Calculated properties

crystal & system & functional & remark & result \\
\hline
bare rutile SnO2(110) & ordered monolayer of the phosphonic acid C8H19O3P (R-PO(OH)2 → RPO3H* + H*, R = octyl, H* on a surface anion) & rev-vdW-DF2 & not checked against measurements; sensitive to the slab's thickness; a small difference, which magnifies errors; at one density or more, a proton has passed between the heads, so the equation gives their average form; at one density or more, protons moved, so the layer isn't quite the equation's product & reaction energy per added molecule (on going from 2.33 to 3.11 per nm², negative if favourable) -2.7 eV \\
bare monoclinic HfO$_2$(-111) substrate & ordered monolayer of the carboxylic acid C7HF5O2 (R-COOH → RCOO* + H*, R = pentafluorophenyl, H* on a surface anion) & optB88-vdW on rev-vdW-DF2 geometries & not checked against measurements; a small difference, which magnifies errors & reaction energy per added molecule (on going from 2.29 to 3.44 per nm², negative if favourable) -3.1 eV \\
bare Au(111) & ordered monolayer of the phosphonic acid C6H2F5O3P (R-PO(OH)2 → RPO3H* + ½ H2, R = pentafluorophenyl) & r2SCAN+rVV10 on rev-vdW-DF2 geometries & not checked against measurements; without the herringbone reconstruction; a small difference, which magnifies errors & reaction energy per added molecule (on going from 2.75 to 3.43 per nm², negative if favourable) -1.5 eV; reaction energy per added molecule (on going from 3.43 to 3.92 per nm², negative if favourable) -1.6 eV \\
clean Ru(10-10) single-crystal surface & ordered monolayer of the phosphonic acid C12H27O3P (R-PO(OH)2 → RPO3H* + ½ H2, R = dodecyl) & rev-vdW-DF2 & not checked against measurements; a small difference, which magnifies errors & reaction energy per added molecule (on going from 3.49 to 4.36 per nm², negative if favourable) -3.6 eV \\